[PBEsol] tungsten telluride WTe2, Bi substituting for Te in a sheet, 1 of 24 replaced (remark: doubtful): substitution energy = 1.58 eV
[SevenNet-0 (machine-learned potential)] intermetallic MoAl5 (P6_322, hexagonal), Ir substituting for Al (site 2 of 3), 1 of 40 replaced: substitution energy = -1.74 eV
[PBEsol] thoreaulite (Ta2SnO6), Ge substituting for Sn, 1 of 4 replaced: substitution energy = 0.43 eV
[PET-OMat-S (machine-learned potential)] Ba2Cu4GeSb3 (C222, orthorhombic), Bi substituting for Sb (4-fold site), 1 of 9 replaced: substitution energy = 0.41 eV
[PBEsol] scandium chromium carbide Sc2CrC2 (C2/m, monoclinic), Ti substituting for Sc (4-fold site), 1 of 12 replaced: substitution energy = -0.24 eV
[PBEsol] Zr3AlC2 MAX phase (P63/mmc), Mg substituting for Zr (6-fold site), 1 in 24: substitution energy = 3.68 eV
[HSE06] titanium aluminum carbide Ti3AlC2 (P6_3/mmc, hexagonal), Sn substituting for Ti (3-fold site), 1 of 24 replaced: substitution energy = 4.25 eV
[HSE06] scandium nickel phosphide Sc3Ni7P4 (C2/m, monoclinic), Pt substituting for Ni (site 2 of 4), 1 of 14 replaced: substitution energy = -0.09 eV
[HSE06] hexagonal perovskite Ba5Nb4O15, Ru substituting for Nb (6-fold site), 1 of 4 replaced (remark: doubtful: it includes the strain energy of another functional's geometry): substitution energy = 7.05 eV
[LDA] SrTl2O2 (R-3m), In substituting for Tl, 1 in 14 (remark: doubtful: it includes the strain energy of another functional's geometry): substitution energy = -0.14 eV
[HSE06] intermetallic LaSc3Zn4 (P4/mmm, tetragonal), Hf substituting for Sc (site 2 of 3), 1 of 12 replaced (remark: doubtful: it includes the strain energy of another functional's geometry): substitution energy = 0.91 eV
[PET-OMat-S (machine-learned potential)] chalcopyrite AgInSe2 (I-42d), Ca substituting for Ag, 1 in 8: substitution energy = -2.74 eV
[BEEF-vdW] ordered Sn0.25Ge0.5Si0.25Se2 (P2, monoclinic), In substituting for Ge (site 2 of 2), 1 of 8 replaced (remark: doubtful: it includes the strain energy of another functional's geometry): substitution energy = 0.42 eV
[r2SCAN+D4] CuBS2 (I-42d), Se substituting for S, 1 in 16 (remark: doubtful: it includes the strain energy of another functional's geometry): substitution energy = 0.76 eV
[r2SCAN+D3(BJ)] ZrGe2O6 (C2/c, monoclinic), La substituting for Zr, 1 of 4 replaced: substitution energy = 3.24 eV
[HSE06] wolframite NiWO4, In substituting for Ni, 1 of 4 replaced (remark: not the ground state; doubtful: it includes the strain energy of another functional's geometry): substitution energy = 1.14 eV